First-principles data

We ran PBEsol ΔSCF on r2SCAN+rVV10 geometries on a C atom (in a molecule with no bond to the surface; bonded to 2 H, C and S) of intact adsorbed BuSH on SiO₂ (amorphous, 4.1 surface OH per nm²) (adsorption density 0.69 nm⁻²) (remark: its lab check passed, but had no case like this; one small patch, and a learned potential made the glass; the surface is metastable, as it has a lower form) and found that its C 1s binding energy (referenced to the vacuum level of the adsorbate-free surface, calibrated to one measured line) is 291.29 eV.

When a C atom (bonded to 3 H and C; one of 2 alike) of intact adsorbed 3-hexyne on (2×2)-O/Ru(0001) (0.25 ML, hcp hollow) (adsorption density 0.99 nm⁻²) is calculated with PBEsol ΔSCF on r2SCAN+rVV10 geometries (remark: its lab check passed, but had no case like this), the C 1s core-level binding energy (CLBE, Fermi-level reference, aligned to one measured peak) is 284.32 eV.

We ran PBEsol ΔSCF on r2SCAN+rVV10 geometries on a C atom (in C5H4; bonded to H and 2 C, and to Mo of the surface; one of 2 alike) of the adsorbed product of the step C5H5* → C5H4* + H* (earlier: Cp is adsorbed alone) on pristine Mo(110) (adsorption density 0.89 nm⁻²) (remark: its lab check passed, but had no case like this; the product may have lower forms) and found that its C 1s core-level binding energy (CLBE, Fermi-level reference, aligned to one measured peak) is 284.72 eV.

When a C atom (in C3H7Cl2Si; bonded to 2 H, C and Si) of the adsorbed product of the step O-H* + Si(nPr)Cl3 → O-Si(nPr)Cl2* + HCl on hydroxylated (0001) surface of α-Al₂O₃ with a bridging OH density of 15.3 nm⁻² (adsorption density 0.73 nm⁻²) is calculated with HSE06 ΔSCF on r2SCAN+rVV10 geometries (remark: its lab check passed, but had no case like this; the product may have lower forms), the C 1s binding energy (referenced to the vacuum level of the adsorbate-free surface, calibrated to one measured line) is 288.43 eV.

When a C atom (in C4H12NSi; bonded to 3 H and N; one of 2 alike) of the adsorbed product of the step O-H* + SiMe2(NMe2)2 → O-SiMe2(NMe2)* + HNMe2 on hydroxylated m-HfO₂(1̄11) with terminal and bridging OH coverages of 2.3 and 2.3 nm⁻² (adsorption density 0.76 nm⁻²) is calculated with HSE06 ΔSCF on r2SCAN+rVV10 geometries (remark: its lab check passed, but had no case like this; the product may have lower forms), the C 1s binding energy (referenced to the vacuum level of the adsorbate-free surface, calibrated to one measured line) is 290.53 eV.

We ran PBEsol ΔSCF on r2SCAN+rVV10 geometries on a C atom (in C2H5; bonded to 2 H and C, and to Ga of the surface) of reacted GaEt3 (split into C4H10Ga (on O) and C2H5 (on Ga)) on clean amorphous InGaZnO₄ surface (adsorption density 0.86 nm⁻²) (remark: its lab check passed, but had no case like this; one small patch, and a learned potential made the glass; other products may be lower) and found that its C 1s binding energy (referenced to the vacuum level of the adsorbate-free surface, calibrated to one measured line) is 289.47 eV.